* a-InGaZnO4 (cooling rate 3 K/ps), O atom (bonded to 1 In, 1 Ga and 2 Zn; 3.17 Å from the defect) at interstitial H (charge -1; as a hydroxyl; nearest metals In at 2.5 Å, Zn at 2.6 Å, In at 2.6 Å, Ga at 2.8 Å and Zn at 2.8 Å): r²SCAN (remark: such values missed their lab check; a learned potential made the glass; it may ionize in a larger cell; metals trap two of the electrons, and in HSE06 such forms are almost never as stable as charge +1) C_Q(¹⁷O) 2.43 MHz, quadrupolar asymmetry 0.34